| Crystal | Symmetry | Case | lab value | Method | Remark | Result |
|---|---|---|---|---|---|---|
| fcc Ca | Fm-3m | - | a = 5.582 Å (face-centered cubic, 298 K), density 1.55 g/cm³ (fc cubic, 293 K) | PBEsol | - | lattice parameter a 5.455 Å; density 1.640 g cm⁻³; average nearest-neighbor distance 3.857 Å; average nearest-neighbor distance around Ca (CN = 12) 3.857 Å |
| BiSbSe3 | - | sheet, two layers, parallel, Se over a deeper Se | - | rev-vdW-DF2 | doubtful | ionisation energy 5.6 eV |
| HfSTe | - | ultrathin sheet, bilayer, 180° twist, S on top of Hf | - | PBE+D3(BJ) | - | lattice parameter a 3.669 Å; average nearest-neighbor distance 2.665 Å; height difference Δz between the highest and lowest atoms 9.909 Å; center-to-center interlayer distance 6.504 Å |
| wurtzite InSb | P63mc | - | InSb (F-43m): formation enthalpy -30.5 kJ/mol (298.15 K) | PBEsol | - | formation enthalpy -0.1 eV atom⁻¹ |
| Co2PdPtNi2 | P3m1, #156 | (1,1) superlattice | - | PET-OMat-S (machine-learned potential) | - | atomic volume 13 A^3/atom |
| Bi2Te3 | - | ultrathin sheet, 2L, parallel, top-layer Te over bottom-layer Bi | - | LDA | - | electron affinity χ 4.6 eV |
| NbVW2Ge4Si4 | Pmmm, #47 | (1,1) superlattice | - | SCAN | - | near-Fermi-level density of states (DOS, window half-width ≈ 0.4 eV) 0.305 states/eV per atom |
| NbS2 | - | ultrathin sheet, untwisted bilayer, S over a subsurface S site of the other layer | - | r²SCAN | - | near-Fermi-level density of states (DOS, window half-width ≈ 0.2 eV) 0.625 states/eV per atom |